| compound | symmetry | system | method | remark | result |
|---|---|---|---|---|---|
| In3S4 | Fd-3m | -1% biaxial strain in the (001) plane | TASK | - | calculated energy band gap 0.00 eV |
| In<sub>6</sub>Al<sub>2</sub>Sb<sub>3</sub>As<sub>5</sub> | R3m, no. 160 | - | PET-OMat-S (machine-learned potential) | - | volume per atom 30.6 Å^3/atom |
| cesium thallium indium chloride CsTlIn<sub>2</sub>Cl<sub>4</sub> | P2/m, no. 10 | - | r²SCAN | - | θ<sub>D</sub> from the mean sound velocity 118.5 K |
| lutetium niobium oxide LuNbO<sub>4</sub> | P2/c, no. 13 | - | PBEsol | - | ΔE<sub>f</sub> -3.24 eV/atom |
| RuRh<sub>2</sub>Al<sub>3</sub> intermetallic | P-3m1, no. 164 | - | r²SCAN | - | ΔE<sub>f</sub> -1.08 eV/atom |
| Zn<sub>2</sub>Si<sub>2</sub>P<sub>3</sub>As | C2, no. 5 | - | r²SCAN | - | volume per atom 19.5 Å^3/atom |
| La<sub>6</sub>SbBi<sub>5</sub> | C2/m, no. 12 | +1.5% [100] uniaxial strain | r²SCAN | - | longest Sb–neighbour distance in the first coordination sphere 3.314 angstrom; average strain perpendicular to the loading direction -0.432 % |
| Mn2Co3Au3 | Pmmm | - | SOGGA11 | - | electronic density of states near the Fermi level (within about 0.2 eV) 1.062 states/eV per atom; spin polarization P close to the Fermi level -57.03 %; maximum local spin moment 3.494 μ_B |
| Y<sub>4</sub>NiGa<sub>3</sub> intermetallic | Imm2, no. 44 | - | SevenNet-l3i5 (machine-learned potential) | - | bulk modulus B 68 GPa |
| SnBi4S7 | Cm | - | rev-vdW-DF2 | - | volume per atom 25.9 Å^3/atom |
| francium nickel hydride Fr<sub>2</sub>NiH<sub>4</sub> | I4/mmm, no. 139 | at 1.5 GPa | HSE06 | - | optical absorption threshold at 10 per micron 4.281 eV; R(589 nm) 8.440 %; refractive index at 589 nm 1.819; optical extinction coefficient at a wavelength of 589 nm 0.000; refractive index at 193 nm 1.587; optical extinction coefficient at a wavelength of 193 nm 0.391 |
| MnCo<sub>2</sub>In<sub>3</sub> intermetallic | P4/mmm, no. 123 | - | LDA | - | magnetic moment per atom 0.41 Bohr magnetons per atom |
| rhombohedral Ca2HfBiO6 | R3 | +2% uniaxial strain along [1-100] | r²SCAN | - | electronic density of states near the Fermi level (within about 0.2 eV) 0.367 states/eV per atom; strain energy per atom 2.899 meV per atom; uniaxial stress (+ tensile, − compressive) 3.436 GPa |
| cobalt iron bismuth oxide CoFeBi<sub>2</sub>O<sub>8</sub> | Cmmm, no. 65 | at 1.5 GPa | PBEsol | - | R(589 nm) 41.45 %; refractive index at 589 nm 2.491; optical extinction coefficient at a wavelength of 589 nm 2.198; refractive index at 193 nm 1.513; optical extinction coefficient at a wavelength of 193 nm 1.256 |
| RbGdSeS | P2/m, no. 10 | - | LDA+U+SOC | - | calculated energy band gap 1.51 eV |
| Ta<sub>5</sub>Ru intermetallic | C2/m, no. 12 | (001)-plane biaxial strain: -0.5% | PBEsol | - | electronic density of states near the Fermi level (within about 0.2 eV) 0.681 states/eV per atom; strain energy per atom 0.999 meV per atom; average in-plane stress (σ<sub>xx</sub> + σ<sub>yy</sub>)/2 (tensile > 0) -1.823 GPa |
| Nb<sub>5</sub>Fe intermetallic | C2/m, no. 12 | at the lattice parameters of Zr<sub>5</sub>Fe | r²SCAN | - | electronic density of states near the Fermi level (within about 0.2 eV) 1.349 states/eV per atom; spin polarization P close to the Fermi level 8.69 %; maximum local spin moment 2.736 μ_B |
| Ga<sub>2</sub>SiSe | I-42d, no. 122 | - | LDA | - | m<sub>e</sub>* 0.06 m_0 |
| silver magnesium sulfide Ag<sub>2</sub>MgS<sub>2</sub> | P2<sub>1</sub>/c, no. 14 | - | PET-OMAD-S (machine-learned potential) | - | ΔE<sub>f</sub> -0.50 eV/atom |
| copper gold germanide Cu<sub>2</sub>Au<sub>3</sub>Ge | Cmmm, no. 65 | - | PET-MAD-S 1.6 (machine-learned potential) | doubtful: it relaxed to a cell whose proportions differ from the given one's by over 8% | ΔE<sub>f</sub> 0.07 eV/atom |
| Nb<sub>6</sub>Au<sub>7</sub> intermetallic | R-3m, no. 166 | - | PET-OMat-S (machine-learned potential) | - | G<sub>VRH</sub> 29.92 GPa; E<sub>VRH</sub> 84.73 GPa; C<sub>11</sub> 209.7 GPa; C<sub>12</sub> 158.4 GPa; C<sub>13</sub> 131.5 GPa; C<sub>33</sub> 248.0 GPa |
| strontium sulfide SrS<sub>4</sub> | C2/c, no. 15 | - | SevenNet-l3i5 (machine-learned potential) | - | frequency of the lowest Γ-point optical mode (negative values denote imaginary frequencies) -154.3 cm-1 |
| magnesium molybdenum fluoride MgMoF<sub>6</sub> | R-3, no. 148 | - | r²SCAN | - | magnetic moment per atom 0.25 Bohr magnetons per atom |
| Eu<sub>4</sub>MgIn<sub>3</sub> intermetallic | R-3m, no. 166 | - | r²SCAN | - | bulk modulus B 34 GPa |
| cerium cobalt nickel antimonide CeCoNiSb<sub>2</sub> | P4/nmm, no. 129 | - | PBEsol | doubtful | electronic density of states near the Fermi level (within about 0.2 eV) 1.621 states/eV per atom |
| lithium aluminum tin selenide LiAlSnSe<sub>4</sub> | I-4, no. 82 | - | HSE06 | - | calculated energy band gap 2.73 eV |
| platinum niobium sulfide PtNb<sub>2</sub>S<sub>6</sub> | P1, no. 1 | - | rev-vdW-DF2 | - | volume per atom 19.3 Å^3/atom |
| Co<sub>2</sub>NiSn intermetallic | P4/mmm, no. 123 | - | SevenNet-0 (machine-learned potential) | - | volume per atom 13.0 Å^3/atom |
| magnesium tin selenide MgSnSe<sub>2</sub> | P4/mmm, no. 123 | at the lattice parameters of MgPbSe<sub>2</sub> | HSE06 | - | electronic density of states near the Fermi level (within about 0.2 eV) 0.033 states/eV per atom |
| barium bismuth sulfide BaBi<sub>2</sub>S<sub>4</sub> | Cmcm, no. 63 | - | PET-MAD-S 1.6 (machine-learned potential) | - | ΔE<sub>f</sub> -1.07 eV/atom |
| Co<sub>3</sub>Pd<sub>2</sub> intermetallic | P-3m1, no. 164 | - | BEEF-vdW | - | electronic density of states near the Fermi level (within about 0.2 eV) 0.998 states/eV per atom; spin polarization P close to the Fermi level -45.68 %; maximum local spin moment 1.805 μ_B |
| Ta<sub>4</sub>B<sub>3</sub>P | R-3m, no. 166 | - | r²SCAN | - | ΔE<sub>f</sub> -0.70 eV/atom |